| compound | space group | case | functional | remark | result |
|---|---|---|---|---|---|
| monoclinic As4S5 | P21 | - | r²SCAN+D3(BJ) | - | CBM effective mass 0.80 m_e |
| TiFe2Co2Au | Imm2 | +1% biaxial strain in the (001) plane | MVS | doubtful | DOS within ~0.2 eV of EF 0.623 states/eV per atom; spin polarisation of the electronic states near the Fermi level -33.23 %; maximum spin magnetic moment on a single atom 2.811 Bohr magnetons |
| tetragonal Ta2CoRu5 | I4/mmm | - | HSE06 hybrid DFT | - | DOS within ~0.4 eV of EF 0.804 states/eV per atom |
| SrSe2 | C2/c | on the lattice of SrS2 | DFT (PBEsol) | doubtful: the gap is so narrow that the bands may be crossed or inverted | calculated lowest direct band-gap energy E_dir 0.233 eV |